Simulation summary

NbRh [P4/mmm, no. 123]
functional: phonons alone in PBEsol, at 300 K
mean free path of electrons at 300 K: 5.2 nm

CuBeSe2 [P-4m2]
functional: phonons alone in PBEsol, at 300 K
mean free path of electrons at 300 K: 6.3 nm

anti-CdI2-type Ti₂O [P-3m1, no. 164]
functional: phonons alone in PBEsol, at 300 K
mean free path of electrons at 300 K: 7.1 nm

Ni₃CdSnS₂ [R-3m, no. 166]
functional: phonons alone in PBEsol, at 300 K
mean free path of electrons at 300 K: 9.9 nm

MoTc2Al [Fm-3m]
functional: phonons alone in r2SCAN, at 300 K
mean free path of electrons at 300 K: 5.6 nm

LaRhIn5 [P4/mmm]
functional: phonons alone in PBEsol, at 300 K
mean free path of electrons at 300 K: 14.2 nm

CaNi₂B₂N [I4/mmm, no. 139]
functional: phonons alone in PBEsol, at 300 K
mean free path of electrons at 300 K: 4.9 nm

Ti₃GaB₂ [R3m, no. 160]
functional: phonons alone in PBEsol, at 300 K
mean free path of electrons at 300 K: 3.0 nm

Li3PdH3 [P4/mmm]
functional: phonons alone in PBEsol, at 300 K
mean free path of electrons at 300 K: 30.7 nm

Y₂Al₂I [P6₃/mmc, no. 194]
functional: phonons alone in PBEsol, at 300 K
mean free path of electrons at 300 K: 9.0 nm

CaTaN₂ [R-3m, no. 166]
functional: phonons alone in PBEsol, at 300 K
mean free path of electrons at 300 K: 2.9 nm

Pd₂B [Pnnm, no. 58]
functional: phonons alone in PBEsol, at 300 K
mean free path of electrons at 300 K: 11.7 nm